Computed values

With DFT-r2SCAN, we obtain for a Zn atom (bonded to 4 O; to 5 O without the defect; 3.58 Å from the defect) at interstitial H (charge -1; as a hydroxyl; nearest metals Ga at 2.3 Å, Zn at 2.4 Å, Zn at 2.7 Å, Ga at 2.8 Å and In at 2.9 Å) in InGaZnO<sub>4</sub> in a low-density amorphous state at 5.53 g/cm³ (remark: not checked against measurements; a learned potential made the glass; metals trap two of the electrons, and in HSE06 such forms are almost never as stable as charge +1; without the cell's charged background, about 0.2 eV higher per unit of positive charge; with the core hole its sign may differ) an initial-state Zn 1s binding-energy shift (relative to its element's mean in the defect-free film) of 0.50 eV and an initial-state Zn 1s binding-energy shift (relative to the same atom without the defect) of 0.49 eV.